Within rev-vdW-DF2//r²SCAN+rVV10, the etch step (*NH)2(*O)SiF + HF(g) + H2O(g) → (*NH)(*O)SiF2···*NH2 + H2O(g) (HF adding across the Si-N back bond, with H2O as the proton's relay; NH in place of two of the site's O neighbours) on α-cristobalite SiO2(101) with 4.9 single silanols per nm² (1.63 nm² cell) (remark: not checked against measurements) is found to have a combined adsorption energy of the two reactant molecules before reaction (negative = exothermic) of -1.20 eV, a ΔEr from isolated reactants to desorbed products of -0.34 eV, a ΔE (separated reactants → separated products, best site) of -0.41 eV and a final-state energy before desorption, relative to the separated reactants of -0.87 eV.
A self-supporting film (orientation (111), thickness 0.71 nm) of Al3Sc intermetallic (space group Pm-3m) (3 atomic layers thick, top surface covered by an ordered oxygen overlayer at 3.5 atoms nm⁻², T = 300 K, current ∥ [1-21]) was studied in DFT (r2SCAN) (remark: not checked against measurements), where its ballistic electrical conductance per unit width with a rigid -0.2 eV shift of the Fermi level equals 3.98 G₀/nm, its ballistic electrical conductance per unit width with a rigid -0.1 eV shift of the Fermi level equals 3.78 G₀/nm, its ballistic electrical conductance per unit width with a rigid +0.1 eV shift of the Fermi level equals 3.13 G₀/nm and its ballistic electrical conductance per unit width with a rigid +0.2 eV shift of the Fermi level equals 3.07 G₀/nm.
The removal of one surface atom as InCl3(g) on initially clean amorphous InGaZnO4 after adsorption of 12.0 HCl/nm² (lateral cell area of 1.16 nm²) was studied in RPBE//r²SCAN+rVV10 (remark: not checked against measurements; a rebuilt layer, which a real surface needn't reach; an upper bound; one patch of a glass that a learned potential made), where its energy required for removal at the least strongly held site found, any ligands being taken from the surface equals 0.93 eV.
fcc Cu Σ7 (321)[-111] symmetrical tilt boundary containing Mg (solute on the most highly compressed Cu site, 0.96 nm² of boundary per solute atom) was studied in DFT (r2SCAN) (remark: this method missed its lab check), where its segregation energy ΔE_seg from a bulk Cu substitutional site (negative if bound) equals 0.20 eV.
gaseous MoCl(NH2) (name: amidochloromolybdenum) was studied in ωB97X-D3(BJ), where its zero-point vibrational energy equals 0.707 eV, its lowest harmonic wavenumber ν̃_min equals 93 cm⁻¹ and its highest harmonic vibrational frequency equals 3620 cm⁻¹.
an isolated neutral Ga–Lu atom pair (head-on approach along the lowest potential curve found, at the stated c.m. energy) was studied in scalar-relativistic CCSD(T) (remark: not checked against measurements), where its classical turning point at 1 eV equals 2.069 Å, its classical turning point at 30 eV equals 1.395 Å and its classical turning point at 100 eV equals 1.112 Å.
an isolated pair of neutral N and Ir atoms (lowest electronic state found, head-on collision, by centre-of-mass energy) was studied in scalar-relativistic MP2 (remark: not checked against measurements; lacks spin-orbit coupling, which matters here; far from CCSD(T), as second order isn't enough), where its classical turning point at 1 eV equals 1.254 Å and its classical turning point at 3 eV equals 1.226 Å.
Within vdW-DF2, WCl5 adsorbed on bare Co(0001) (coverage 1.19 per nm², intact) is found to have a shortest bond from adsorbate W to surface Co of 2.49 Å.